Relaxed structures from a DFT study of a Ga dangling bond (backed by three N) near the interface of Si3N4 on the polar faces of Al0.25Ga0.75N

They can include metastable forms and reference structures, such as a clean host or a free molecule. Learned potentials proposed many of the starting structures, and made any amorphous part.

A reaction's end (Al20Ga55H21N146Si50), relaxed in r2SCAN:
292
Lattice="11.4786 0 0 -0.4415 11.4701 0 -0.3003 -0.2072 23.7841" pbc="T T T"
H 7.285 10.325 0.02
N 10.195 1.199 0.481
N 0.038 6.631 0.541
N 9.17 4.406 0.679
N 6.99 1.98 0.784
N 3.832 2.715 0.832
N 0.748 3.521 0.842
N 6.09 5.026 0.761
N 2.125 8.9 0.844
N 10.563 9.683 0.824
N 4.304 11.078 0.776
N 1.636 0.418 0.948
N 3.1 5.806 0.947
N 8.303 7.374 0.92
N 5.244 8.043 0.911
N 7.469 10.424 1.008
Ga 8.74 2.497 1.247
Ga 10.14 7.86 1.333
Al 9.25 10.97 1.32
Ga 6.535 0.278 1.426
Ga 3.361 0.894 1.44
Al 0.404 1.679 1.359
Ga 5.688 3.189 1.398
Ga 10.948 4.872 1.4
Ga 7.834 5.574 1.443
Al 4.764 6.27 1.448
Ga 1.79 7.05 1.375
Al 0.841 10.19 1.418
Ga 2.579 4.097 1.457
Ga 6.987 8.635 1.544
Ga 3.902 9.332 1.499
N 9.229 10.941 3.238
N 0.361 1.757 3.276
N 8.792 2.517 3.257
N 10.967 4.849 3.312
N 10.105 7.848 3.294
N 0.864 10.081 3.329
N 6.528 0.21 3.374
N 3.494 0.957 3.387
N 5.664 3.324 3.358
N 2.579 4.058 3.406
N 7.826 5.551 3.367
N 4.827 6.333 3.372
N 1.738 7.117 3.375
N 3.899 9.325 3.425
N 6.949 8.618 3.454
Ga 1.688 0.449 3.929
Ga 10.101 1.246 3.948
Ga 6.999 2.017 3.938
Al 3.044 5.832 3.926
Ga 10.55 9.654 3.936
Ga 3.905 2.756 3.994
Ga 0.807 3.52 3.97
Ga 9.203 4.29 3.952
Al 6.089 5.06 3.975
Ga -0.031 6.613 3.992
Ga 8.334 7.348 3.977
Al 5.217 8.083 4.019
Al 2.14 8.861 4.003
Ga 7.456 10.44 3.976
Ga 4.347 11.148 4.042
N 1.702 0.467 5.903
N 10.105 1.233 5.902
N 6.992 1.963 5.911
N 3.9 2.753 5.938
N 0.78 3.548 5.926
N 9.257 4.307 5.902
N 6.11 5.048 5.861
N 3.002 5.848 5.853
N -0.027 6.565 5.944
N 8.339 7.369 5.914
N 5.193 8.139 5.901
N 2.169 8.862 5.908
N 10.542 9.661 5.888
N 7.424 10.465 5.93
N 4.375 11.136 5.995
Al 6.55 0.22 6.549
Ga 8.769 2.506 6.517
Ga 5.673 3.265 6.542
Ga 2.575 4.054 6.531
Al 10.988 4.808 6.524
Ga 7.878 5.565 6.497
Ga 4.778 6.326 6.52
Al 1.725 7.102 6.494
Ga 10.117 7.882 6.536
Ga 6.98 8.652 6.511
Al 3.897 9.377 6.54
Ga 3.461 0.967 6.582
Ga 0.394 1.742 6.573
Ga 0.836 10.156 6.566
Ga 9.215 10.923 6.551
N 11.001 4.799 8.418
N 7.834 5.565 8.431
N 1.732 7.105 8.382
N 3.927 9.348 8.436
N 6.539 0.228 8.46
N 3.437 1.004 8.548
N 0.434 1.703 8.547
N 8.771 2.511 8.458
N 5.638 3.293 8.501
N 2.622 4.009 8.493
N 4.834 6.326 8.479
N 10.112 7.925 8.476
N 6.95 8.638 8.457
N 0.853 10.209 8.544
N 9.215 10.924 8.502
Ga 9.207 4.324 9.029
Ga -0.036 6.613 9.026
Ga 8.322 7.37 9.019
Al 5.227 8.1 9.036
Ga 10.099 1.242 9.124
Ga 6.997 2.018 9.096
Al 3.908 2.757 9.128
Ga 0.848 3.524 9.14
Al 6.116 5.043 9.052
Ga 3.026 5.822 9.088
Ga 2.153 8.865 9.119
Ga 7.436 10.419 9.098
Ga 4.314 11.147 9.116
Al 1.741 0.467 9.212
Ga 10.562 9.708 9.206
N 9.203 4.334 10.946
N 6.142 5.017 10.942
N -0.016 6.658 10.944
N 8.347 7.399 10.926
N 5.209 8.094 10.922
N 3.917 2.768 11.024
N 2.969 5.854 11.033
N 10.085 1.303 11.061
N 7.067 2.014 11.073
N 0.823 3.507 11.137
N 2.175 8.815 11.088
N 7.431 10.431 11.067
N 4.292 11.06 11.084
N 1.728 0.474 11.152
N 10.558 9.776 11.222
Ga 10.972 4.883 11.527
Ga 4.79 6.277 11.547
Ga 6.507 0.23 11.567
Al 8.824 2.602 11.594
Ga 5.688 3.255 11.648
Ga 7.871 5.635 11.593
Ga 10.102 7.919 11.604
Ga 6.984 8.608 11.569
Al 3.918 9.26 11.601
Al 0.362 1.719 11.674
Al 1.668 7.075 11.672
Ga 2.612 4.067 11.766
Ga 9.126 11.049 11.813
Ga 3.498 1.01 11.893
Ga 0.941 10.13 11.883
H 0.238 1.516 13.248
N 9.035 2.971 13.38
N 10.802 5.228 13.444
N 5.012 6.11 13.443
N 6.966 8.268 13.443
H 5.079 10.784 13.433
N 6.047 0.18 13.484
N 8.084 5.782 13.506
N 1.388 7.137 13.542
N 9.991 7.836 13.496
N 2.979 4.275 13.635
N 4.042 8.685 13.573
N 5.487 3.099 13.688
N 8.976 0.043 13.79
N 1.555 9.817 13.83
H -0.004 4.559 13.858
Si 9.168 4.584 13.937
Si 8.392 7.43 14.004
Si 5.493 7.606 14.044
Si 4.688 1.359 14.139
H 6.436 3.044 14.084
Si -0.222 6.85 14.113
H 4.163 9.539 14.132
Si 4.588 4.646 14.177
H 0.459 2.654 14.281
Si 2.352 8.32 14.325
H 9.222 10.967 14.35
Si 7.361 -0.01 14.646
Si 8.91 1.784 14.602
N 0.583 3.416 14.962
Si 2.194 3.902 15.08
Si 0.853 10.578 15.12
N 7.425 1.521 15.297
N 1.468 0.784 15.387
N 3.404 2.621 15.602
N 9.261 4.342 15.6
N 10.633 10.619 15.56
N 4.465 0.322 15.708
N 8.455 7.895 15.707
N 6.477 10.208 15.715
N 10.174 1.872 15.79
N 5.677 7.656 15.753
N 4.711 4.771 15.912
N -0.377 6.809 15.869
Si 10.675 3.481 16.02
N 2.791 8.032 16.008
Si -0.124 0.778 16.163
Si 2.929 1.113 16.194
H 9.072 5.11 16.228
N 1.972 5.243 16.227
Si 7.011 8.636 16.259
Si 9.791 7.589 16.745
Si 5.184 10.843 16.747
H 6.396 1.974 16.822
Si 4.549 3.271 16.785
Si 4.356 7.907 16.752
N 1.267 10.009 16.76
Si 3.469 5.35 17.032
Si 0.519 5.76 16.997
Si -0.383 10.175 17.173
N 4.22 9.541 17.41
N 5.669 2.261 17.512
N -0.366 4.218 17.472
Si 2.487 9.143 17.459
H 6.806 6.035 17.675
N 2.511 1.359 17.813
N 10.286 8.898 17.815
N -0.152 0.287 17.887
N 9.392 6.425 17.928
N 4.062 6.659 17.937
N 6.819 0.078 18.008
N 3.491 3.934 17.984
N 7.069 8.774 17.98
H 1.881 0.665 18.193
H 8.814 2.127 18.378
N 0.607 6.743 18.441
Si 7.921 5.982 18.633
Si 7.352 10.35 18.725
Si 2.648 2.732 18.803
Si 10.069 3.881 18.897
Si 5.915 1.249 18.973
N 9.645 2.199 18.965
N 8.354 4.42 19.181
Si 10.561 6.508 19.213
N 2.091 8.837 19.198
Si 10.345 0.674 19.289
N 8.956 10.663 19.37
Si 6.488 8.118 19.547
Si 10.092 9.287 19.512
Si 4.271 6.265 19.669
N 4.961 -0.068 19.802
N 1.275 3.026 19.829
Si 1.599 7.256 19.799
N 10.919 4.977 19.932
N 3.781 2.305 19.99
N 5.414 4.889 19.999
N 2.559 5.841 20.119
N 7.488 6.858 20.082
N 4.881 7.913 20.108
N 6.384 2.466 20.188
N 9.893 7.755 20.174
N 6.624 9.741 20.165
Si 7.11 4.025 20.273
N 2.126 0.311 20.375
Si 1.704 10.056 20.442
Si 1.109 4.649 20.473
N -0.044 9.878 20.469
Si 3.762 0.738 20.648
Si 4.889 3.358 20.6
Si 4.769 9.73 20.649
Si 1.114 1.59 20.916
N 10.972 0.931 21.003
H -0.4 10.695 20.982
Si 8.681 7.36 21.316
N 0.703 7.358 21.418
H 0.165 8.225 21.374
N 3.129 9.868 21.531
Si 7.249 10.081 21.764
N 8.358 0.271 22.023
N 7.345 4.301 22.018
N 0.764 4.825 22.187
N 9.535 6.021 22.218
N 8.193 8.733 22.17
N 4.066 0.936 22.328
N 4.513 3.636 22.261
N 5.521 10.139 22.255
H 7.556 0.809 22.374
Si 9.796 1.249 22.381
N 1.661 2.292 22.4
N 10.103 3.029 22.382
H 5.481 6.131 22.381
Si -0.173 6.238 22.503
Si 8.951 4.395 22.685
Si 5.766 4.74 22.789
Si 4.043 10.822 22.808
Si 3.421 2.408 22.895
Si 0.364 3.345 22.903
H 1.9 8.675 23.606
H 10.214 9.456 23.584
H 7.948 7.329 23.692
H 4.974 7.899 23.674

A reaction's end (Al20Ga55H21N146Si50), relaxed in r2SCAN:
292
Lattice="11.4786 0 0 -0.4415 11.4701 0 -0.3003 -0.2072 23.7841" pbc="T T T"
H 7.277 10.33 0.019
N 10.197 1.202 0.476
N 0.042 6.635 0.539
N 9.174 4.41 0.679
N 6.99 1.984 0.783
N 3.832 2.718 0.834
N 0.749 3.524 0.838
N 6.089 5.03 0.766
N 2.125 8.904 0.838
N 10.563 9.687 0.82
N 4.304 11.083 0.778
N 1.636 0.421 0.942
N 3.1 5.81 0.946
N 8.304 7.376 0.917
N 5.244 8.049 0.906
N 7.469 10.429 1.006
Ga 8.742 2.5 1.242
Ga 10.14 7.863 1.329
Al 9.25 10.973 1.316
Ga 6.535 0.282 1.424
Ga 3.359 0.897 1.438
Al 0.405 1.681 1.354
Ga 5.688 3.192 1.397
Ga 10.951 4.876 1.397
Ga 7.836 5.577 1.44
Al 4.764 6.275 1.444
Ga 1.79 7.055 1.37
Al 0.84 10.194 1.413
Ga 2.578 4.101 1.455
Ga 6.986 8.638 1.54
Ga 3.901 9.335 1.495
N 9.228 10.944 3.235
N 0.359 1.758 3.27
N 8.792 2.518 3.252
N 10.965 4.851 3.308
N 10.104 7.85 3.289
N 0.862 10.085 3.324
N 6.526 0.211 3.371
N 3.491 0.961 3.384
N 5.663 3.326 3.357
N 2.576 4.062 3.404
N 7.828 5.553 3.363
N 4.826 6.338 3.365
N 1.735 7.122 3.367
N 6.948 8.621 3.449
N 3.896 9.328 3.42
Ga 1.686 0.452 3.926
Ga 10.1 1.247 3.946
Ga 7 2.016 3.93
Ga 9.202 4.291 3.949
Al 3.042 5.839 3.914
Ga 10.549 9.656 3.932
Ga 3.903 2.759 3.989
Ga 0.802 3.521 3.962
Al 6.089 5.066 3.965
Ga -0.033 6.615 3.987
Ga 8.333 7.35 3.972
Al 5.216 8.087 4.013
Al 2.136 8.865 3.997
Ga 7.455 10.442 3.971
Ga 4.343 11.151 4.038
N 6.111 5.056 5.848
N 2.999 5.859 5.837
N 1.699 0.47 5.899
N 10.104 1.234 5.9
N 6.993 1.958 5.901
N 3.897 2.76 5.934
N 0.771 3.547 5.916
N 9.252 4.304 5.899
N -0.031 6.563 5.938
N 8.338 7.369 5.907
N 5.191 8.14 5.893
N 2.163 8.864 5.9
N 10.54 9.661 5.885
N 7.42 10.465 5.924
N 4.367 11.139 5.989
Al 6.541 0.218 6.544
Ga 8.765 2.502 6.516
Ga 5.683 3.271 6.513
Ga 2.562 4.07 6.5
Al 10.982 4.807 6.52
Ga 7.878 5.566 6.491
Ga 4.774 6.328 6.51
Al 1.72 7.106 6.486
Ga 10.116 7.881 6.529
Ga 6.978 8.651 6.502
Al 3.893 9.377 6.532
Ga 9.211 10.924 6.545
Ga 3.456 0.971 6.579
Ga 0.393 1.742 6.574
Ga 0.835 10.159 6.562
N 10.991 4.794 8.416
N 7.836 5.563 8.426
N 1.72 7.106 8.374
N 6.948 8.632 8.445
N 3.921 9.34 8.421
N 6.521 0.218 8.452
N 8.761 2.502 8.459
N 5.654 3.302 8.466
N 2.6 4.038 8.454
N 4.829 6.321 8.468
N 10.11 7.918 8.469
N 0.854 10.212 8.538
N 9.211 10.922 8.495
N 3.433 1.032 8.552
N 0.434 1.702 8.551
Al 3.912 2.813 9.018
Ga 9.2 4.313 9.027
Al 6.119 5.046 9.041
Ga -0.041 6.606 9.024
Ga 8.318 7.368 9.011
Al 5.225 8.095 9.022
Ga 10.098 1.239 9.12
Ga 6.98 1.999 9.094
Ga 0.846 3.524 9.132
Ga 3.018 5.835 9.082
Ga 2.151 8.863 9.108
Ga 7.425 10.414 9.087
Ga 4.288 11.145 9.127
Al 1.746 0.465 9.236
Ga 10.559 9.701 9.185
N 3.933 3.003 10.916
N 6.145 5.006 10.934
N -0.026 6.636 10.948
N 8.342 7.379 10.919
N 5.226 8.057 10.906
N 9.191 4.306 10.951
N 2.96 5.883 11.032
N 7.431 10.407 11.045
N 10.074 1.295 11.064
N 7.029 1.967 11.068
N 0.823 3.499 11.136
N 2.167 8.798 11.074
N 4.253 10.986 11.057
N 1.695 0.435 11.158
H 3.593 2.079 11.175
N 10.535 9.739 11.202
Ga 10.958 4.862 11.527
Ga 6.442 0.141 11.592
Al 8.785 2.571 11.581
Ga 5.714 3.252 11.65
Ga 7.867 5.624 11.581
Ga 4.793 6.263 11.551
Ga 10.088 7.891 11.601
Ga 6.984 8.595 11.563
Al 3.934 9.211 11.588
Al 0.368 1.698 11.677
Al 1.653 7.085 11.673
Ga 2.561 4.144 11.8
Ga 0.903 10.092 11.833
Ga 9.123 11.026 11.759
Ga 3.432 0.539 12.427
H 0.199 1.54 13.254
N 6.094 -0.055 13.425
N 8.93 2.944 13.387
N 5.009 6.098 13.449
N 6.977 8.275 13.45
N 10.79 5.197 13.455
N 8.074 5.77 13.497
N 1.385 7.162 13.548
N 9.989 7.816 13.497
N 4.059 8.668 13.55
N 5.569 3.15 13.708
N 2.943 4.279 13.662
N 9.019 -0.006 13.807
N 1.6 9.848 13.806
H -0.021 4.53 13.876
Si 9.141 4.562 13.937
H 4.278 9.606 13.926
H 6.538 3.382 13.959
Si 8.392 7.413 14.008
Si 5.491 7.604 14.043
Si -0.22 6.838 14.12
Si 4.553 4.649 14.21
H 0.433 2.648 14.293
Si 2.391 8.339 14.316
Si 5.545 1.298 14.407
H 9.323 10.973 14.354
Si 6.956 11.173 14.494
Si 8.817 1.719 14.564
N 0.543 3.382 15.009
N 7.228 1.377 15.118
Si 2.165 3.89 15.125
Si 0.895 10.599 15.109
N 1.515 0.801 15.376
N 10.668 10.636 15.528
N 9.194 4.317 15.605
N 3.367 2.729 15.703
N 8.462 7.852 15.716
N 4.641 0.437 15.775
N 10.078 1.83 15.769
N 5.687 7.646 15.756
N 6.59 10.17 15.801
N 4.706 4.828 15.942
N -0.387 6.786 15.871
Si 10.606 3.45 16.03
N 2.807 8.041 16.005
Si -0.114 0.801 16.131
Si 3.016 1.169 16.142
H 9.037 5.112 16.211
N 1.946 5.247 16.25
Si 7.033 8.581 16.301
N 1.282 10.015 16.748
Si 4.537 3.335 16.835
Si 9.802 7.579 16.752
Si 4.369 7.92 16.75
Si 5.263 10.854 16.784
H 6.41 2.045 16.91
Si 0.495 5.744 17.008
Si 3.442 5.386 17.054
Si -0.37 10.192 17.151
N 4.244 9.563 17.395
N 11.066 4.203 17.471
Si 2.507 9.159 17.454
N 5.693 2.353 17.575
H 6.807 6.04 17.696
N 2.585 1.348 17.79
N 10.297 8.911 17.796
N -0.155 0.309 17.857
N 9.395 6.429 17.945
N 6.853 0.115 18.036
N 4.051 6.693 17.953
N 7.081 8.758 18.014
N 3.492 3.996 18.052
H 2.022 0.614 18.193
N 0.602 6.74 18.444
H 8.747 2.131 18.493
Si 7.924 5.987 18.652
Si 7.369 10.352 18.739
Si 2.665 2.728 18.793
Si 10.057 3.88 18.911
Si 5.916 1.273 19.009
N 9.637 2.199 18.982
N 8.351 4.422 19.198
Si 10.564 6.506 19.228
N 2.103 8.844 19.191
Si 10.357 0.678 19.278
N 8.975 10.664 19.366
Si 10.108 9.291 19.499
Si 6.497 8.118 19.578
Si 4.27 6.273 19.677
N 4.975 -0.065 19.812
N 1.29 3.023 19.823
Si 1.602 7.263 19.796
N 10.924 4.972 19.936
N 3.802 2.302 19.984
N 5.421 4.901 20.019
N 2.561 5.854 20.131
N 7.496 6.856 20.107
N 4.889 7.918 20.129
N 6.393 2.474 20.23
N 9.898 7.766 20.174
N 6.636 9.748 20.178
Si 7.107 4.04 20.296
N 2.137 0.316 20.367
Si 1.715 10.06 20.437
Si 1.121 4.649 20.471
N -0.031 9.885 20.454
Si 4.889 3.369 20.611
Si 3.77 0.74 20.652
Si 4.778 9.734 20.66
Si 1.123 1.594 20.91
N 10.983 0.932 20.999
H -0.391 10.698 20.97
Si 8.693 7.37 21.326
N 0.704 7.367 21.417
H 0.163 8.231 21.375
N 3.135 9.875 21.533
Si 7.258 10.09 21.775
N 8.365 0.28 22.018
N 7.346 4.318 22.035
N 0.772 4.828 22.185
N 9.545 6.027 22.219
N 8.205 8.743 22.179
N 4.069 0.941 22.332
N 4.505 3.648 22.269
N 5.528 10.145 22.265
H 7.561 0.824 22.355
Si 9.804 1.255 22.375
N 1.664 2.295 22.396
N 10.105 3.034 22.379
H 5.474 6.142 22.392
Si -0.164 6.241 22.503
Si 8.956 4.403 22.689
Si 5.763 4.751 22.796
Si 4.047 10.828 22.812
Si 3.42 2.413 22.898
Si 0.368 3.349 22.899
H 1.901 8.68 23.6
H 10.211 9.458 23.58
H 7.947 7.332 23.69
H 4.973 7.905 23.669

A reaction's end (Al20Ga55H21N146Si50), relaxed in r2SCAN:
292
Lattice="11.4786 0 0 -0.4415 11.4701 0 -0.3003 -0.2072 23.7841" pbc="T T T"
H 7.292 10.321 0.018
N 10.2 1.2 0.475
N 0.042 6.631 0.541
N 9.175 4.407 0.681
N 6.994 1.98 0.782
N 3.832 2.715 0.834
N 0.75 3.522 0.84
N 6.091 5.025 0.767
N 2.129 8.898 0.837
N 10.567 9.681 0.817
N 4.305 11.08 0.777
N 1.639 0.417 0.942
N 3.103 5.804 0.942
N 8.308 7.369 0.917
N 5.246 8.041 0.906
N 7.474 10.424 1.005
Ga 8.745 2.497 1.242
Ga 10.144 7.858 1.33
Al 9.256 10.969 1.312
Ga 6.539 0.277 1.42
Ga 3.362 0.894 1.438
Al 0.408 1.679 1.355
Ga 5.69 3.187 1.395
Ga 10.953 4.872 1.4
Ga 7.837 5.571 1.444
Al 4.766 6.267 1.446
Ga 1.794 7.048 1.37
Al 0.844 10.189 1.41
Ga 2.58 4.097 1.457
Ga 6.991 8.632 1.534
Ga 3.905 9.33 1.492
N 9.239 10.938 3.231
N 0.366 1.754 3.272
N 8.798 2.513 3.251
N 10.971 4.844 3.312
N 10.111 7.843 3.29
N 0.869 10.078 3.32
N 6.534 0.204 3.37
N 3.497 0.953 3.385
N 5.666 3.318 3.353
N 2.581 4.054 3.405
N 7.831 5.545 3.367
N 4.83 6.324 3.368
N 1.742 7.111 3.368
N 6.957 8.611 3.442
N 3.903 9.318 3.419
Ga 1.692 0.445 3.925
Ga 10.107 1.242 3.944
Ga 7.004 2.014 3.927
Al 3.047 5.826 3.924
Ga 10.558 9.649 3.931
Ga 3.908 2.752 3.99
Ga 0.812 3.516 3.971
Ga 9.208 4.284 3.95
Al 6.093 5.052 3.972
Ga -0.026 6.608 3.99
Ga 8.34 7.341 3.972
Al 5.226 8.073 4.003
Al 2.14 8.855 3.992
Ga 7.467 10.431 3.959
Ga 4.351 11.143 4.032
N 1.707 0.462 5.899
N 10.112 1.228 5.899
N 6.999 1.96 5.897
N 3.903 2.747 5.933
N 0.785 3.542 5.927
N 9.262 4.298 5.9
N 6.116 5.034 5.858
N 3.005 5.84 5.85
N -0.023 6.557 5.94
N 8.349 7.357 5.908
N 5.207 8.119 5.88
N 2.167 8.851 5.892
N 10.554 9.653 5.884
N 7.441 10.45 5.909
N 4.381 11.125 5.988
Al 6.572 0.212 6.51
Ga 8.772 2.499 6.513
Ga 5.674 3.252 6.544
Ga 2.58 4.047 6.535
Al 10.991 4.802 6.522
Ga 7.882 5.555 6.494
Ga 4.784 6.311 6.51
Al 1.728 7.094 6.49
Ga 10.125 7.875 6.531
Ga 6.99 8.64 6.495
Al 3.903 9.348 6.499
Ga 9.227 10.915 6.541
Ga 3.463 0.966 6.576
Ga 0.4 1.736 6.575
Ga 0.847 10.152 6.566
N 6.577 0.211 8.408
N 10.998 4.795 8.418
N 7.836 5.553 8.429
N 1.733 7.098 8.38
N 6.96 8.622 8.439
N 3.936 9.293 8.38
N 3.458 0.987 8.549
N 8.769 2.501 8.456
N 5.633 3.272 8.506
N 2.623 3.999 8.498
N 4.838 6.3 8.466
N 10.12 7.919 8.472
N 0.873 10.211 8.546
N 9.234 10.915 8.493
N 0.442 1.7 8.55
Ga 9.207 4.312 9.028
Al 6.118 5.023 9.05
Ga -0.032 6.607 9.027
Ga 8.331 7.359 9.012
Al 5.241 8.069 9.013
Ga 4.359 11.098 8.96
Ga 10.103 1.236 9.113
Ga 6.99 1.994 9.089
Ga 0.847 3.525 9.138
Ga 3.03 5.816 9.084
Ga 2.168 8.859 9.11
Ga 7.454 10.4 9.076
Al 1.759 0.472 9.238
Al 3.901 2.744 9.162
Ga 10.583 9.701 9.199
N 6.148 4.997 10.94
N -0.018 6.654 10.95
N 8.36 7.385 10.921
N 5.243 8.039 10.899
N 4.406 10.868 10.891
N 9.192 4.316 10.951
N 2.966 5.889 11.032
N 7.448 10.404 11.039
H 4.06 -0.005 11.135
N 10.058 1.302 11.057
N 7.029 1.978 11.063
N 3.881 2.824 11.06
N 0.807 3.522 11.134
N 2.186 8.824 11.083
N 1.716 0.509 11.171
N 10.579 9.768 11.217
Ga 10.955 4.883 11.53
Ga 6.5 0.168 11.587
Al 8.777 2.585 11.581
Ga 5.665 3.241 11.646
Ga 7.868 5.628 11.581
Ga 4.802 6.248 11.553
Ga 10.107 7.918 11.607
Ga 6.997 8.59 11.56
Al 3.951 9.161 11.603
Al 0.331 1.73 11.653
Al 1.658 7.096 11.677
Ga 2.58 4.136 11.771
Ga 9.142 11.026 11.76
Ga 0.972 10.164 11.888
Ga 3.252 1.39 12.42
H 0.205 1.571 13.237
N 6.046 -0.033 13.392
N 8.922 2.952 13.387
N 6.969 8.281 13.448
N 10.78 5.207 13.457
N 8.067 5.779 13.497
N 4.993 6.106 13.454
N 1.384 7.154 13.55
N 9.985 7.827 13.498
N 4.05 8.677 13.55
N 5.572 3.177 13.722
N 2.931 4.27 13.662
N 8.99 -0.001 13.799
N 1.569 9.831 13.83
H -0.03 4.54 13.875
Si 9.132 4.57 13.938
H 4.255 9.624 13.915
H 6.539 3.411 13.974
Si 8.388 7.422 14.007
Si 5.482 7.611 14.045
Si -0.225 6.846 14.12
Si 4.545 4.655 14.214
H 0.417 2.663 14.295
Si 2.373 8.343 14.322
Si 5.504 1.325 14.386
H 9.282 10.97 14.355
Si 6.913 11.188 14.47
Si 8.793 1.723 14.561
N 0.528 3.392 15.015
N 7.198 1.383 15.097
Si 2.15 3.902 15.131
Si 0.879 10.604 15.117
N 1.496 0.81 15.373
N 10.651 10.645 15.535
N 9.178 4.326 15.607
N 3.347 2.741 15.713
N 8.452 7.865 15.714
N 4.619 0.448 15.762
N 10.057 1.837 15.767
N 5.676 7.654 15.757
N 6.562 10.18 15.78
N 4.692 4.837 15.946
N -0.397 6.796 15.872
Si 10.588 3.457 16.032
N 2.795 8.048 16.009
Si -0.134 0.809 16.13
Si 2.998 1.176 16.14
H 9.024 5.123 16.21
N 1.934 5.257 16.254
Si 7.02 8.596 16.293
Si 4.522 3.343 16.838
Si 9.792 7.591 16.752
Si 4.359 7.929 16.752
N 1.27 10.029 16.758
Si 5.245 10.867 16.772
H 6.391 2.049 16.902
Si 0.481 5.752 17.009
Si 3.43 5.395 17.058
Si -0.383 10.204 17.157
N 4.231 9.574 17.392
N 11.052 4.21 17.472
Si 2.495 9.168 17.456
N 5.68 2.358 17.572
H 6.798 6.049 17.694
N 2.574 1.353 17.791
N 10.287 8.92 17.799
N -0.168 0.322 17.86
N 9.386 6.439 17.944
N 6.842 0.122 18.026
N 4.043 6.702 17.955
N 7.072 8.771 18.007
N 3.482 4.005 18.058
H 2.018 0.617 18.198
N 0.593 6.747 18.446
H 8.731 2.141 18.508
Si 7.915 5.995 18.65
Si 7.36 10.363 18.734
Si 2.655 2.733 18.794
Si 10.047 3.887 18.913
Si 5.908 1.278 19.003
N 9.625 2.207 18.989
N 8.342 4.431 19.197
Si 10.554 6.513 19.229
N 2.095 8.849 19.193
Si 10.346 0.687 19.28
N 8.965 10.673 19.367
Si 10.098 9.298 19.502
Si 6.49 8.128 19.572
Si 4.263 6.281 19.678
N 4.968 -0.059 19.81
N 1.28 3.028 19.823
Si 1.594 7.269 19.797
N 10.916 4.979 19.937
N 3.791 2.308 19.987
N 5.414 4.907 20.021
N 2.553 5.861 20.131
N 7.488 6.866 20.104
N 4.883 7.926 20.127
N 6.385 2.481 20.225
N 9.891 7.772 20.177
N 6.629 9.757 20.173
Si 7.099 4.046 20.295
N 2.131 0.319 20.367
Si 1.707 10.064 20.438
Si 1.112 4.655 20.471
N -0.039 9.891 20.456
Si 4.881 3.374 20.61
Si 3.764 0.745 20.652
Si 4.772 9.74 20.657
Si 1.117 1.598 20.91
N 10.977 0.936 21
H -0.398 10.705 20.971
Si 8.684 7.376 21.326
N 0.697 7.371 21.42
H 0.155 8.235 21.379
N 3.129 9.879 21.532
Si 7.251 10.097 21.772
N 8.36 0.285 22.019
N 7.343 4.32 22.035
N 0.767 4.83 22.186
N 9.539 6.032 22.221
N 8.197 8.749 22.179
N 4.065 0.943 22.332
N 4.502 3.649 22.27
N 5.523 10.149 22.262
H 7.557 0.828 22.361
Si 9.801 1.257 22.375
N 1.661 2.297 22.396
N 10.103 3.037 22.381
H 5.47 6.142 22.396
Si -0.169 6.244 22.504
Si 8.953 4.405 22.689
Si 5.761 4.751 22.797
Si 4.043 10.829 22.811
Si 3.417 2.414 22.898
Si 0.365 3.351 22.9
H 1.904 8.671 23.6
H 10.215 9.451 23.577
H 7.953 7.317 23.69
H 4.973 7.893 23.669
